Computed values

- Ni2CoSi6(100) slab (C2/m), slab thickness = 5.7 Å: DFT (r2SCAN) surface energy 1.71 J/m2
- NiIr3(11-20) slab (P-6m2), slab thickness = 6.7 Å: hybrid DFT (HSE06) (remark: doubtful: it includes the strain energy of another functional's geometry) surface energy 2.92 J/m2
- Co3VZr2(10-10) slab (P6_3/mmc), slab thickness = 13.0 Å: AM05 (remark: doubtful: it includes the strain energy of another functional's geometry) surface energy 2.68 J/m2
- InAuZrTe3 (Cmcm), (010) surface, 14.9 Å film: SG4 (remark: doubtful: it includes the strain energy of another functional's geometry) surface energy 0.11 J/m2
- In5Ti2(100) slab (P4/mbm), slab thickness = 9.9 Å: DFT (PBEsol) surface energy 1.28 J/m2
- InCu2IrSc4(11-20) slab (R-3m), slab thickness = 9.3 Å: DFT (PBEsol) surface energy 1.35 J/m2
- Au7Ag5 (C2/m), (010) surface, 8.6 Å film: DFT (r2SCAN) surface energy 1.12 J/m2
- Ni2UP2(100) slab (I4/mmm), slab thickness = 3.7 Å: PBEsol+SOC surface energy 1.88 J/m2
- CuNiRu2(110) slab (P4/mmm), slab thickness = 7.2 Å: r²SCAN+rVV10 surface energy 3.03 J/m2
- PdTa(110) slab (P4/mmm), slab thickness = 11.8 Å: mBEEF (remark: doubtful: it includes the strain energy of another functional's geometry) surface energy 2.39 J/m2
- Ni7Zr2(001) slab (C2/m), slab thickness = 11.9 Å: hybrid DFT (HSE06) (remark: doubtful: it includes the strain energy of another functional's geometry) surface energy 2.27 J/m2
- PdAuIn4 (P4/mmm), (101) surface, 7.4 Å film: vdW-DF3-opt2 (remark: doubtful: it includes the strain energy of another functional's geometry) surface energy 0.72 J/m2
- GaAl2P3 (Cmc21), (010) surface, 10.0 Å film: hybrid DFT (HSE06) surface energy 0.87 J/m2
- Zn2HgMg2Se5(100) slab (I-4m2), slab thickness = 4.1 Å: PET-MAD-S 1.6 (machine-learned potential) surface energy 0.36 J/m2
- Rh3GeBi2(100) slab (Cmc2_1), slab thickness = 5.8 Å: HISS (remark: doubtful: it includes the strain energy of another functional's geometry) surface energy 0.86 J/m2
- Ni3Pt2Co2(11-20) slab (R-3m), slab thickness = 6.5 Å: r²SCAN+rVV10 (remark: doubtful: it includes the strain energy of another functional's geometry) surface energy 2.43 J/m2
- Pb4SSe3(010) slab (C2/m), slab thickness = 10.7 Å: hybrid DFT (HSE06) surface energy 0.40 J/m2
- Sc3SnO (P4/mbm), (100) surface, 6.2 Å film: r²SCAN+rVV10 surface energy 1.48 J/m2
- PuSi(001) slab (Pnma), slab thickness = 5.6 Å: DFT (PBEsol) surface energy 1.47 J/m2
- AlCo2Ir(110) slab (P4/mmm), slab thickness = 3.7 Å: r²SCAN+rVV10 surface energy 2.29 J/m2
- AlZnY2(110) slab (Fm-3m), slab thickness = 12.6 Å: DFT (PBEsol) surface energy 1.27 J/m2
- Ba3Se2Po (P-3m1), (10-10) surface, 16.4 Å film: DFT (r2SCAN) surface energy 0.81 J/m2
- GaNi2Ca(10-10) slab (P6_3/mmc), slab thickness = 3.5 Å: HISS (remark: doubtful: it includes the strain energy of another functional's geometry) surface energy 1.57 J/m2
- AuHf4S8(001) slab (F-43m), slab thickness = 10.4 Å: DFT (PBEsol) surface energy 0.42 J/m2